Computed values

## Y2PdGa in P4/mmm, (110) surface, 12.4 Å film
r²SCAN+SOC results
work function: 3.45 eV

## (110)-oriented cubic TiNiZnIn surface in No. 216, 6.6 Å slab
LDA results
work function: 4.73 eV

## (001)-oriented monoclinic Sc3SiSe surface in No. 11, 15.1 Å slab
mBEEF results
work function: 3.15 eV

## Ta4WC5, (100) slab, approx. thickness: 14 Å, orientation: {211} (parent cubic basis)
HISS results
work function: 4.24 eV